Simulation summary

When a pair made of a Ca-for-Ga substitution and an In-for-Ga substitution (CaGa–InGa) in monoclinic Ga2O3 (charge 0, spin 1/2, on the Ga site with 6 O at a mean 2.00 Å and the Ga site with 6 O at a mean 2.00 Å, about C1 symmetry, nucleus: O with 2 Ga at 1.90 to 2.06 Å and 1 Ca at 2.32 Å, with the most spin) is calculated with r2SCAN on HSE06 geometries (remark: in a test radical the isotropic part was over 25% off the all-electron value), the isotropic part of the ¹⁷O hyperfine tensor is -91.0 MHz and the uniaxial hyperfine constant b of the oxygen-17 nucleus (A∥ = a + 2b) is -107 MHz.
We ran r²SCAN on a pair made of a Sc-for-Hf substitution and a vacant O site (ScHf–VO) in baddeleyite-type HfO2 (net charge +1, at the O lattice position having 3 Hf atoms 2.04 to 2.14 Å away) and found that its Q_O (Bader, single atom at r = 3.0 Å from the defect centre) is -1.34 e, its O Bader charge (mean of 2 atoms, 3.1 Å from defect centre) is -1.33 e, its net Bader charge of one oxygen atom located 3.2 Å from the center of the defect, for the lower-valued of 2 kinds of site there is -1.38 e, its O QTAIM charge (single atom, 3.2 Å from the defect centre, higher-valued of 2 site types there) is -1.31 e, its Q_Hf (Bader, single atom at r = 3.3 Å from the defect centre) is 2.61 e and its Q_O (Bader, single atom at r = 3.3 Å from the defect centre) is -1.36 e.
When an O atom (bonded to 3 Ga; 2.60 Å from the defect) at an O vacancy (charge +2; the missing O was bonded to 2 Ga and 1 Zn; nearest metals Ga at 3.0 Å, Zn at 3.0 Å, Ga at 3.0 Å, Ga at 3.0 Å and Ga at 3.7 Å) in non-crystalline Ga-Zn oxide of metal composition Ga:Zn = 1:1 is calculated with LAK on r2SCAN geometries (remark: such values missed their lab check; a learned potential made the glass; includes a lasting rearrangement of the glass), the ¹⁷O QCC (C_Q) is 3.76 MHz.
We ran PBEsol ΔSCF on r2SCAN+rVV10 geometries on a C atom (bonded to 3 H and C; 2.3 Å above the adsorbate-free surface's top heavy atom) of intact adsorbed Hf(NEtMe)4 on OH-terminated amorphous Al2O3 (7.2 OH nm⁻²) (adsorbed at an areal density of 0.45/nm²) (remark: not checked against measurements; one small patch, and a learned potential made the glass; the surface is metastable, as it has a lower form; at best metastable, as a reacted form is lower) and found that its C 1s core-level shift vs. C bound to 3 H and another C in gas-phase TEMAH is -0.47 eV.
When the recoil ejection of Zn from the surface of rearranged form of amorphous InGaZnO4 with OH (kick along the outward normal to the Zn atom, which has 4 Zn-O bonds to the surface and lies 1.66 Å below the highest atom, 1.16 nm² cell at 0 K) is calculated with r²SCAN (remark: a learned potential made the glass), the mean Zn–O anchoring bond length, pre-kick is 1.97 Å, the Bader effective charge of the struck zinc atom before momentum transfer is 1.31 e and the mean Bader charge ⟨q_O⟩ of its bonding partners before the recoil is -1.28 e.
When the band of the Mo-Cl stretch of Cl bonded to Mo (one mode per cell) at the reacting site after the step MoO2Cl2 → MoO2Cl* + Cl* on clean (100) surface of copper (cell area 1.0 nm²) is calculated with rev-vdW-DF2 (remark: not checked against measurements; the product may have lower forms), the per-cell infrared absorption intensity for light polarized normal to the surface is 33 km/mol.
When Sn ad-cluster of 3 atoms on a freestanding MoS2 sheet one layer thick, lacking one in 16 of its top S atoms (lowest-energy isomer identified, without surface reaction) is calculated with rev-vdW-DF2 (remark: the same calculation in r2SCAN+rVV10 missed its lab check; each separated part has a vacancy of its own; the flat form isn't level), the energy released per atom when isolated adatoms aggregate into the cluster (positive if exothermic) is -0.45 eV and the ΔE for detaching one adatom to infinite separation on the surface is -0.78 eV.
We ran r2SCAN+rVV10//rev-vdW-DF2 on H2* → 2 H* on CH3-precovered Ru(0001) (6.9 CH3/nm²) (surface cell area 1.02 nm²) (remark: the same calculation in rev-vdW-DF2 missed its lab check on clean surfaces' barriers) and found that its forward barrier E_a,fwd, referenced to the adsorbed reactant is 0.00 eV, its reverse barrier referenced to the products adsorbed separately is 0.45 eV, its transition-state energy referenced to the vapour-phase reactant is -0.53 eV and its TS energy shift, covered minus clean surface, gas-referenced is 0.14 eV.
We ran r²SCAN on a freestanding 0.63 nm (11-20) film of intermetallic Pd2Al3 (space group P-3m1) (thickness of 3 atomic planes) (remark: this method missed its lab check on elements' work functions) and found that its work function is 4.68 eV.
We ran PBEsol on the band of the Ga-H stretch of GaH bonded to three N (2 modes per cell) at the reacting site before the step H* + H* → H2(g) (at two neighbouring top atoms (Ga-H and Ga-H); with H on three top atoms in four) on H-covered GaN(0001) (cell area 1.0 nm²) (remark: not checked against measurements; rough, from few k-points) and found that its IR intensity per cell summed over both in-plane directions is 0.7 km/mol.
We ran r²SCAN on a pair made of a C-for-O substitution and a Mg-for-Hf substitution (CO–MgHf) in ordered Hf0.5Zr0.5O2 (space group Pc) (polar o-phase, alternating Hf/Zr (001) layers, q = -1, 3-coordinate O site, defect point group C1) and found that its d(C–O) at the defect is 1.405 Å and its net μ_spin is 1 μB.
When the aqueous cleavage of the Si-Ge bond of SiH2(GeH3)-GeH3 (a cluster model of SiGe) by HF2⁻ (4 further explicit waters, etchant at 1 mol/L, an alternative to the lowest path found, associative path) is calculated with LC-ωPBE-D3(BJ)/SMD//B3LYP-D4 (remark: this method missed its lab check; rough, as a constrained structure stands in for a saddle; ωB97M-V's barriers for Ge and SiGe are far above those from measured etch rates), the overall free-energy barrier ΔG‡ (25 °C, largest climb from the reactants or any earlier minimum) is 105.0 kJ mol⁻¹.
We ran TASK on O-deficient site (V_O) with 2 H added, close to the a-HfO2/a-SiO2 interface (distance from interface 1 into the amorphous SiO2: 1.5 Å) (remark: one site in one model; a metastable level in HSE06; includes a wider rearrangement of the stack; the same calculation in HSE06 missed its lab check) and found that its (+1/0) charge transition level above the VBM of amorphous HfO2 is 1.89 eV.
When N on C's site next to S on C's site in C (space group Fd-3m) (in its lowest form at each charge) is calculated with HSE06, the ΔV_rel (q = +1, E_F = E_V) is 9.1 Å3, the charge-state +1 relaxation volume, Fermi level pinned to the conduction band edge is 10.0 Å3, the biaxial strain coefficient of the formation energy ((001) plane, tensile strain positive) in charge state +1, Fermi energy at the valence-band maximum is -473 meV/%, the dE_f/dε for uniaxial stress ∥ [110] (ε > 0 in tension, q = +1, E_F = E_VBM, min. over orientations) is -342 meV/% and the maximum strain derivative of the defect formation energy over orientations, uniaxial tension along [110], charge state +1, Fermi level at the VBM is -126 meV/%.
When an intermediate of the gas-phase ligand exchange Ta(CH3)F4 + Al(CH3)3 → Ta(CH3)2F3 + Al(CH3)2F (singlet, with both the old and the new bonds) is calculated with ωB97X-D3(BJ), the r(Ta–F) of the scissile bond is 2.10 Å, the Mayer bond order of the reaction's scissile Ta–F bond is 0.45, the r(Al–C) of the scissile bond is 2.13 Å, the Mayer bond order of the reaction's scissile Al–C bond is 0.56, the r(Ta–C) for the bond made in the reaction is 2.38 Å and the Ta-C MBO (bond formed on reaction) is 0.58.
When the dissociation of adsorbed HfNF into adsorbed HfN and F on Hf/N-terminated HfN(100) is calculated with harmonic transition-state theory on r2SCAN+rVV10//rev-vdW-DF2 (remark: the same calculation in rev-vdW-DF2 missed its lab check on barriers), the log10 of the forward rate constant in s⁻¹ at 200 °C is -0.1, the log10 of the forward rate constant in s⁻¹ at 300 °C is 2.1, the log10 of the forward rate constant in s⁻¹ at 400 °C is 3.7 and the log₁₀(k_−1/s⁻¹), reverse step, per site with θ = 1 for each reacting adsorbate, T = 300 °C is 5.9.
When decohesion at a (100) layer of zirconium atoms substituting for molybdenum in Mo (space group Im-3m) (Γ_Zr = 2.52 nm⁻² (1 per 4 primitive 2D cells), cell charge q = 0, cleaved between atomic planes spaced by 1.58 Å) is calculated with PBEsol on rescaled r2SCAN geometries (remark: not checked against measurements; may be of another magnetic state), the relaxed work of separation W_sep (both surfaces combined) is 6.61 J m⁻².
When a Ga atom (bonded to 4 O; 3.08 Å from the defect) at an O vacancy holding one H (charge +1; as H on metal; the missing O was bonded to 1 In and 2 Ga; nearest metals Ga at 2.0 Å, In at 2.1 Å, Ga at 2.2 Å, Ga at 3.1 Å and In at 3.6 Å) in amorphous multicomponent oxide with In, Ga and Zn cations in a mole ratio of 1:4:1 is calculated with r²SCAN (remark: such values missed their lab check; a learned potential made the glass), the nuclear quadrupole coupling constant C_Q of ⁷¹Ga is 21.6 MHz and the electric field gradient asymmetry parameter is 0.22.
We ran harmonic transition-state theory on optB88-vdW//rev-vdW-DF2 on the reaction Si2H6* + I* → SiH3SiH2* + HI* on Si-terminated TiSi(210) (axes b < c < a) (remark: the same calculation in rev-vdW-DF2 missed its lab check on barriers; an adsorbate has partly split; only an estimate, as no saddle converged) and found that its 200 °C forward rate constant per site at unit coverages, log10(k/s⁻¹) is -1.1, its 300 °C forward rate constant per site at unit coverages, log10(k/s⁻¹) is 1.5 and its 400 °C forward rate constant per site at unit coverages, log10(k/s⁻¹) is 3.3.
When the [01-1] step (for a miscut toward (111)) on the (211) surface of W (space group Im-3m) (mean for W atoms coordinated by 12 atoms within 3.28 Å, non-reconstructed (322) vicinal with single-height steps separating terraces of width 9.1 Å) is calculated with PBEsol, the outward displacement from the bulk position normal to the vicinal surface is 0.01 Å, the average bond length change relative to bulk is -1.1 % and the mean energy of the filled d states (E_F set to zero) is -2.75 eV.
We ran HISS on a Si dangling bond (backed by three Si, a model of the Pb1 centre) near the interface of SiO2 on Si(001) (0.6 Å into the Si from interface 2, total charge 0, reaction: Si-H + H2S → Si-SH + H2) (remark: one path at one site in one model; the reactants have a lower arrangement; not checked against measurements) and found that its IS energy vs. isolated neutral passivated site + H2S(g) is 1.10 eV.
We ran r2SCAN + harmonic transition-state theory on a Si_2O≡Si• defect near the interface of the Al-doped HfO2/SiO2/Si(001) stack (0.4 Å into the Si from interface 4, the lower (001) face of Si against SiO2, total charge 0, reaction: Si• + H2 → Si-H + H) (remark: one path at one site in one model; the released atom ends up bonded, not free; an end point may not be fully relaxed; more than one step, with one saddle converged; the path dips below its start; the reactants have a lower arrangement; only H's modes are counted; no tunnelling; the same calculation in HSE06 missed its lab check) and found that its KIE (k_H/k_D) of the forward reaction at 125 °C is 4.6 and its KIE (k_H/k_D) of the forward reaction at 400 °C is 2.8.
We ran r2SCAN+rVV10 on the removal of one surface atom as WO2Br2(g) on HBr-dosed m-WO3(001), initially clean, at an uptake of 1.8 HBr nm⁻² (1.08 nm² surface cell) (remark: not checked against measurements; an upper bound) and found that its ΔE_rem (minimum over sites found, any ligands supplied by the surface) is 4.48 eV.
When Hf interstitial in a-W64B20N16 (seeded in the largest open-volume sites and relaxed, site-averaged) is calculated with PBEsol on r2SCAN geometries (remark: not checked against measurements; a learned potential made the glass), the incorporation energy with respect to bulk Hf is -0.63 eV.
When the surface reaction cyclo[C(CH3)CH2CH2CH2CH]* -> cyclo[C(CH3)CH2CH2CHCH]* + H* on Si-terminated ZrSi2(021) (cell setting with c < a < b) is calculated with RPBE//rev-vdW-DF2 (remark: the reactant is unbound in this method, so this means little), the forward barrier E_a,fwd, referenced to the adsorbed reactant is 1.11 eV.
We ran optB88-vdW//rev-vdW-DF2 on iodine loss from adsorbed MoI2 (MoI2* → MoI* + I*) on the Mo/Si-terminated (110) slab of tetragonal MoSi2 (remark: this method puts whole depositions too far uphill) and found that its surface reaction energy ΔE, each adsorbate in its own cell is 0.64 eV.
We ran r2SCAN+rVV10 on the reaction Ca* + 2 HCl(g) + 2 NH3(g) → Ca vacancy holding 2 H + CaCl2(NH3)2(g) at a top Ca atom (originally bonded to 5 O) on pristine CaO(100) surface (1.37 nm² surface cell) (remark: not checked against measurements) and found that its energy of the overall reaction per atom removed is -1.93 eV.
When the aqueous equilibrium [Ge(OH)6]²⁻ + C6H5NO2 ⇌ [Ge(C6H4NO2)(OH)5]²⁻ + H2O (ligand, in any protonation state: picolinate) is calculated with PBE0-D3(BJ)/SMD//B3LYP-D4 with 12 explicit outer waters (remark: not checked against measurements, and ωB97M-V/SMD's mean absolute error on binding constants is 2.5 log units), the log K at 25 °C is 0.6.
We ran PBEsol on the band of the Si-H stretch of SiH bonded to Ge and two Si (one mode per cell) at the reacting site after the step SiH2Cl2(g) → SiHCl2* + H* (at two bonded surface atoms (bare Ge and bare Ge)) on otherwise H-terminated Si(110) (cell area 1.3 nm²) (remark: not checked against measurements; the product may have lower forms) and found that its per-cell infrared absorption intensity for light polarized normal to the surface is 0.4 km/mol.
We ran rev-vdW-DF2 on an ordered monolayer of the phosphonic acid C11H25O3P (R-PO(OH)2 → RPO3H* + ½ H2, R = undecyl) on clean RuAl(110) (surface density 3.99 molecules per nm², 1 in each cell) (remark: not checked against measurements; r2SCAN+rVV10's magnetism here may be an artefact) and found that its energy change per molecule on reaction of the gas with the uncoated surface (negative if energy is released) is -2.73 eV, its grafting energy per unit area from the vapour onto the ungrafted surface (negative = favourable) is -10.9 eV/nm² and its substrate workfunction (WF) before SAM deposition is 4.95 eV.
When a free-standing 0.81 nm diameter [100] nanowire of Al3Hf (space group I4/mmm) (D022 structure, 12 atoms per repeat, as Al9Hf3) is calculated with PBEsol on rescaled r2SCAN geometries (remark: functionals differ widely on its moments), the largest atomic moment, m_max is 0.00 μB.
We ran ωB97M-V/SMD//B3LYP-D4 on the aqueous cleavage of the Si-H bond of SiH(SiH3)2-H (a cluster model of silicon) by OH⁻ with N(CH3)4⁺ (3 further explicit waters, etchant at 1 mol/L, its parts already together, associative path) (remark: this method missed its lab check; rough, as its top isn't a saddle) and found that its in vacuo electronic energy contribution to the free energy of activation at 25 °C is 6.6 kJ mol⁻¹, its implicit solvation contribution to the free energy barrier at 25 °C is 12.9 kJ mol⁻¹, its zero-point energy contribution to the Gibbs free energy of activation at 25 °C is -2.2 kJ mol⁻¹ and its thermal enthalpy contribution to ΔG‡ at 25 °C is 1.5 kJ mol⁻¹.